Computed values

Compound & System & Method & Remark & E$_{ads}$ (negative for stable adsorption) [eV] \\
\hline
Zr(NEtMe)4 adsorbed on dried amorphous SiO2, with strained, exposed Si and 1.4 free OH per nm² & molecularly adsorbed at 0.69 per nm² & r2SCAN+rVV10 & this method missed its lab check; one small patch, and a learned potential made the glass; the surface is metastable, as it has a lower form; at best metastable, as a reacted form is lower in r2SCAN+rVV10 & -2.84 \\